We ran scalar-relativistic MP2 on a single gas-phase pair of neutral C and K atoms (lowest-energy electronic solution found, head-on encounter, energy as ECM) (remark: not checked against measurements) and found that its distance of closest approach at 1000 eV is 0.3175 Å and its distance of closest approach at 3000 eV is 0.1883 Å.

When an O atom (in OH; bonded to H, and to 2 W of the surface) of reacted MeSO3H (split into CH3O2S (on W) and OH (on W)) on W(110) (clean surface) (adsorbed at a surface density of 0.88 × 10¹⁴ per cm²) is calculated with PBEsol ΔSCF on r2SCAN+rVV10 geometries (remark: its lab check passed, but had no case like this; other products may be lower), the O 1s core-level binding energy (CLBE, Fermi-level reference, aligned to one measured peak) is 531.65 eV.

When lead-doped ZrO2 in the polar Pca2_1 phase, Pb on 6.25% of cation sites with compensating V_O on 3.12% of O sites (stress-free, Zr30Pb2O62 SQS supercell, one configuration) is calculated with r2SCAN+rVV10 (remark: not checked against measurements), the isotropic aggregate bulk modulus, (KV + KR)/2 is 182 GPa and the shear modulus (Voigt–Reuss–Hill average) is 96 GPa.

When Hf0.5Zr0.5O2 (polar orthorhombic, No. 29) doped with Ge and Ti on 3.12% and 3.12% of the cation sites respectively (stress-free, Hf15Zr15GeTiO64 SQS supercell, one configuration) is calculated with DFT-HSE06 (remark: not checked against measurements), the calculated E_gap (counting any defect levels) is 4.80 eV.

We ran DFT-HSE06 on an As dangling bond (backed by one Al, one Ga and one In) with added OH near the interface of Al2O3 on As-terminated In0.5Ga0.5As(001) (in In0.5Ga0.5As, 0.8 Å from the lower As-terminated In0.5Ga0.5As(001)/Al2O3 interface (no. 2)) (remark: one site in one model; the site was built around H, so may be tight; a lower structure may be missing; the passivant doesn't stay bonded at the defect; the defect moves or rebonds away from this site; not checked against measurements) and found that its OH-radical binding energy (bound if >0), q = -1 before and after binding is 3.43 eV and its binding energy (positive if bound) relative to a free OH radical (Fermi level at the CBM of In0.5Ga0.5As) is 3.53 eV.

When the reaction CH3* + H* → CH4(g) (recombinative desorption) at the two atoms of one dimer (Si-CH3 and Ge-H) on otherwise Cl-covered Si(001)-2×1 (2.36 nm² cell) is calculated with r2SCAN+rVV10 (remark: this method missed its lab check on barriers; a higher saddle may lie on the way; other bonds change too; the surface rearranged as it relaxed), the reaction barrier is 2.42 eV and the activation barrier for the reverse reaction, starting from the adsorbed products is 0.94 eV.

When tetragonal (P42/nmc) HfO2 with La on 12.5% of the cation sites, Ce on 6.25% of the cation sites and compensating vacancies on 3.12% of the O sites (stress-free, one quasi-random Hf26La4Ce2O62 cell) is calculated with DFT-HSE06 (remark: not checked against measurements; the tetragonal cell is distorted, and is tetragonal only on average), the calculated E_gap (counting any defect levels) is 3.45 eV.

We ran r2SCAN + Boltzmann transport with a constant mean free path on YIr2Si2 (space group P4/nmm) (r2SCAN structure) (remark: this method missed its lab check; so anisotropic that a polycrystal's value can lie far from the mean) and found that its ordinary RH at 295 K (H ∥ a, low-field limit, negative if electron-like) is 4.22 ×10⁻¹⁰ m³/C, its ordinary Hall resistivity per unit field ρH/B at 295 K for weak B along c (negative for electron-like conduction) is -0.009 ×10⁻¹⁰ m³/C and its 295 K ordinary Hall coeff. (low field, avg. over directions, − for electrons, + for holes) is 2.81 ×10⁻¹⁰ m³/C.

We ran r2SCAN + spin-orbit coupling on Sn4P3 (space group R-3m) (r2SCAN structure) and found that its average carrier speed at the Fermi level is 9.12 ×10⁵ m/s.

We ran r2SCAN+rVV10 with HSE06 band edges on interstitial Mo in 1T-HfS2 (space group P-3m1) (in the growth that favours it most, with chemical potentials relative to the elements of 0 eV for Mo) (remark: a lower state may be missing; not converged with the cell's size; not checked against measurements) and found that its formation energy at the VBM for charge state +5 is -2.06 eV and its formation energy at the VBM for charge state +4 is -2.69 eV.

We ran DFT-PBEsol on GB diffusion of Bi in fcc Cu, Σ9 (221)[1-10] symmetric tilt boundary (remark: the same calculation in r2SCAN missed its lab check) and found that its energy difference between substitutional Bi and the most stable state of Bi there is 0.47 eV, its energy of the Bi–vacancy pair on the Cu lattice sites above the Bi ground-state configuration there is 0.00 eV and its relative energy of the Bi interstitial or interstitialcy, referenced to the most stable Bi state there is 1.13 eV.

When the gas-phase dissociative ionization e⁻ + Zr(CH2tBu)Cl3 → Zr(CH2tBu)Cl2⁺ (rearranged) + Cl + 2 e⁻ is calculated with B2GP-PLYP-D3(BJ)//ωB97X-D3(BJ) (remark: not checked against measurements), the 0 K thermochemical threshold energy is 11.34 eV.

When a B dopant on a Sb site in zinc-blende gallium(III) antimonide is calculated with DD-RSH-CAM + a hydrogenic model with r2SCAN's band mass (remark: an unsure finite-size correction; spin-orbit coupling matters here, and is left out), the (0/-) charge transition level above the VBM is 0.02 eV, the (0/-) charge transition level below the CBM is 1.00 eV, the (-/2-) charge transition level above the VBM is 0.06 eV and the (-/2-) charge transition level below the CBM is 0.95 eV.

When a pair made of a Sn dopant on a Ga site and the Zn vacancy in indium gallium zinc oxide (space group P2/m, No. 10) (ordered rows of gallium and zinc, defect charge -1) is calculated with DFT-r2SCAN (remark: such values missed their lab check, which had only other elements), the initial-state ΔEB(Ga 2p), defective minus perfect crystal, for a single atom 2.8 Å from the defect centre (lower signed value of 2 site types there) is -0.59 eV, the initial-state ΔEB(Ga 2p) w.r.t. perfect crystal (one atom at r = 2.8 Å from defect center, higher-valued of 2 site types at this r) is -0.24 eV, the initial-state ΔEB(Zn 2p), defective minus perfect crystal, for a single atom 2.8 Å from the defect centre (lower signed value of 2 site types there) is -0.54 eV, the initial-state ΔEB(Zn 2p) w.r.t. perfect crystal (one atom at r = 2.8 Å from defect center, higher-valued of 2 site types at this r) is -0.22 eV, the Ga 2p binding energy shift relative to defect-free bulk in the initial-state approximation (single atom 3.6 Å from the defect centre) is -0.49 eV and the Ga 2p binding energy shift relative to defect-free bulk in the initial-state approximation (single atom 3.7 Å from the defect centre) is -0.51 eV.

When the gas-phase dissociative electron attachment e⁻ + AlH3(NMe3) → AlH3⁻ + NMe3 is calculated with r2SCAN-D4//ωB97X-D3(BJ) (remark: not checked against measurements), the 0 K thermochemical threshold energy is 0.84 eV.

When Mo migration by the vacancy mechanism in hcp Co (space group P63/mmc) (path: the lowest for long-range travel, on Co's site, paired with a vacancy of Co) is calculated with RPBE, the migration barrier is 0.90 eV.

We ran harmonic transition-state theory on rev-vdW-DF2 on the reaction dmap* → CH3N(CH3)CHCH(CH3)O* + H* on Ni/Si-terminated NiSi(111) (dmap: 1-dimethylamino-2-propoxide) (remark: this method missed its lab check on barriers) and found that its log10 of the forward rate constant in s⁻¹ at 200 °C is 0.3, its log10 of the forward rate constant in s⁻¹ at 300 °C is 2.5, its log10 of the forward rate constant in s⁻¹ at 400 °C is 4.1 and its base-10 logarithm of the per-site reverse rate constant in s⁻¹ at 300 °C and unit coverages is -0.6.

We ran r2SCAN-D4//PBE0-D3(BJ) on the gas-phase reaction CoCp2 → Co + [CH]1[CH][CH][CH]([CH]2[CH][CH][CH][CH]2)[CH]1 (remark: not checked against measurements; a ground state's spin is unsure) and found that its enthalpy of reaction at 298 K is 486.9 kJ/mol.

When the aqueous half-reaction [Sb(OH)5(H2O)] + 2 H⁺ + 2 e⁻ ⇌ [Sb(OH)3] + 3 H2O is calculated with PBE0-D3(BJ)/SMD//B3LYP-D4 with no outer waters (remark: the same calculation in ωB97M-V/SMD missed its lab check; the method's mean absolute error on like measurements is 0.38 V), the standard reduction potential E° versus the standard hydrogen electrode is 0.84 V.

We ran DFT-HSE06 on interstitial H in HfO2 (space group Pca21) (net spin 1 μB at charge 0 and 0 μB at charge -1, in a metastable form at charge 0) (remark: one charge is never the lowest (negative U)) and found that its ΔQ (0/-1) is 4.61 amu^½ Å and its maximum atomic displacement between charge states 0 and -1 is 0.47 Å.

When the gas-phase abstraction Ir(EtCp)(chd) + CH3 → Ir(cyclo[C(CH2CH2)CHCHCHCH])(chd) + CH4 (chd: 1,3-cyclohexadiene) is calculated with PBE0-D3(BJ)//ωB97X-D3(BJ) (remark: the same calculation in ωB97M-V missed its lab check on transition metals' reaction enthalpies), the ΔH_rxn at 298 K is -17.9 kJ/mol.

We ran r2SCAN on r2SCAN+rVV10 geometries on amorphous Nb2O5 (over 5 cells of 105 atoms) (remark: a learned potential made the glass) and found that its calculated median electronic gap at k = 0 including band tails is 3.19 eV.

When polar orthorhombic (Pca21) Hf0.5Zr0.5O2 with Gd on 3.12% of the cation sites and Ta on 3.12% of the cation sites (stress-free, one quasi-random Hf15Zr15GdTaO64 cell, uniform polarization reversal with the polar and spacer layers swapping roles) is calculated with r2SCAN+rVV10 (remark: not checked against measurements; another path to the same state is lower), the transition-state energy for polarization switching, relative to the initial polar state is 89.6 meV per formula unit.

When the B-transfer step from adsorbed BBB to the Ir(111) surface, BBB* → B2* + B* is calculated with harmonic transition-state theory on rev-vdW-DF2 (remark: this method missed its lab check on barriers), the log10 of the forward rate constant in s⁻¹ at 200 °C is 6.0, the log10 of the forward rate constant in s⁻¹ at 300 °C is 7.2, the log10 of the forward rate constant in s⁻¹ at 400 °C is 8.1 and the base-10 logarithm of the per-site reverse rate constant in s⁻¹ at 300 °C and unit coverages is 6.2.

When WCl5 adsorbed on a full inhibitor layer of aniline (bound by aniline + OH* → C6H6N* + H2O; 4.5 per nm²), less one molecule per cell, on non-crystalline Al2O3 with 7.2 surface OH groups per square nanometer (1.11 nm² periodic slab model) is calculated with transition-state theory on r2SCAN+rVV10 (remark: not checked against measurements; one patch of a glass that a learned potential made; the slab has a lower form; with estimated vibrations), the molecular desorption activation energy from the local Arrhenius slope at 400 °C is 0.54 eV, the log10(A_des / s⁻¹) for molecular desorption at 400 °C is 16.7, the decadic logarithm of the molecular desorption rate constant in s⁻¹ at 250 °C is 11.5 and the decadic logarithm of the molecular desorption rate constant in s⁻¹ at 400 °C is 12.6.

We ran HSE06 on r2SCAN geometries on an ordered alloy formed by replacing 1 out of every 8 Al atoms with Zn in aluminium nitride (space group P63mc, No. 186) (wurtzite phase, neutral Al7ZnN8 cell with P3m1 symmetry, under uniaxial tensile stress in the [0001] direction) (remark: on a coarse k-mesh that may miss the band edges) and found that its Eg at the highest stress reached in r2SCAN (highest filled to lowest empty state, 0 if the impurity supplies carriers) is 0.00 eV.

We ran ωB97M-V//ωB97X-D3(BJ) on the gas-phase dissociation AlCl3(PMe3)⁺ → AlCl2(PMe3)⁺ + Cl (remark: not checked against measurements) and found that its dissociation energy D_0 is 1.81 eV.

We ran binary-encounter-Bethe (BEB) theory on Hartree-Fock orbitals with an ωB97M-V threshold on gaseous IrCl(PF3)2 (name: chlorobis(trifluorophosphine)iridium) (remark: not checked against measurements; Hartree-Fock's electronic state may differ from DFT's) and found that its total ionisation cross section σ_ion for 70 eV electrons is 16.9 Å², its total ionisation cross section σ_ion for 100 eV electrons is 17.5 Å², its total ionisation cross section σ_ion for 200 eV electrons is 15.3 Å², its total ionisation cross section σ_ion for 500 eV electrons is 9.73 Å² and its total ionisation cross section σ_ion for 1000 eV electrons is 6.11 Å².

When a boron–nitrogen divacancy in hexagonal boron nitride (at the measured lattice, charge -1, spin 1/2, about C2v symmetry, nucleus: B with 3 N at 1.44 to 1.47 Å, 3.81 Å from the atom with the most spin, mean of 2 alike) is calculated with DFT-HSE06 (remark: in a test radical the isotropic part was over 25% off the all-electron value), the a_iso(¹¹B) is 5.81 MHz and the ¹¹B anisotropic hyperfine constant b (A∥ = a + 2b) is 0.72 MHz.

We ran r2SCAN+rVV10 on the etch step HCl(g) → Cl (on 1 Zr) + H (on 1 O) (HCl splitting its H-Cl bond, starting over Zr and O) on fluorinated monoclinic ZrO2(-111), with 18.0 F per nm² (lateral cell size: 1.33 nm²) (remark: the surface is metastable, as it has a lower form; charges from the smooth valence density) and found that its total Bader charge of the gas-derived atoms in the adsorbed product state is 0.11 e.

We ran r2SCAN + spin-orbit coupling on hcp hafnium metal (r2SCAN-relaxed structure) and found that its resistivity–mean free path product for transport along a, constant-λ approximation is 15.3 ×10⁻¹⁶ Ω m², its c-axis ρ₀λ figure of merit in the constant-mean-free-path approximation is 12.6 ×10⁻¹⁶ Ω m² and its ρλ product (constant mean free path, from the direction-averaged conductivity) is 14.3 ×10⁻¹⁶ Ω m².

We ran DFT-PBEsol on polar orthorhombic (Pca21) Hf0.5Zr0.5O2 with In on 6.25% of the cation sites and Ta on 6.25% of the cation sites (stress-free, one quasi-random Hf14Zr14In2Ta2O64 cell) (remark: not checked against measurements) and found that its a-axis lattice parameter is 5.244 Å, its b-axis length is 5.029 Å and its c-axis lattice parameter is 5.057 Å.